Formula	Symmetry	System	Method	Result
MnNaCl4	C2/c, No. 15	-	HSE	computed Eg (direct) 2.71 eV
alpha-WB	I41/amd	-	r²SCAN	magnetization M 0.00 μ_B/atom
Ba4Ag4Si2Te9	Pbam	-	r2SCAN+rVV10 with independent particles and HSE06's gap	difference in optical absorption threshold between polarizations 0.47 eV; IPA optical dielectric constant 8.62; photovoltaic efficiency limit for an absorber thickness of 500 nm 15.2 %; optical absorption coefficient α at 589 nm 8.12 per μm
GdFeB4	Pbam	-	r²SCAN	E_f -0.55 eV per atom
InHf2N	P63/mmc, No. 194	-	r²SCAN	mass per unit volume 12.05 g/cm^3; E_compound − E_competing phases -27 meV/atom; crystal binding energy relative to isolated atoms 6.11 eV per atom; electronic density of states at the Fermi level N(EF) 0.36 per eV per atom
U5Y9O28	P-1, No. 2	-	HSE	E_f -3.63 eV per atom
InCuLa2S5	Pnma, No. 62	(203) face	r²SCAN	surface energy σ 0.77 J/m²
Bi8Se3	R-3m, No. 166	-	optB86b-vdW	magnetization M 0.00 μ_B/atom